Calculated properties

CaSeO4 in I41/amd by HSE06 => computed E_g (direct) 5.833 eV
Zr2Nb2AlGa in Cmcm by HSE12s => DOS within ~0.4 eV of E_F 0.683 states/eV per atom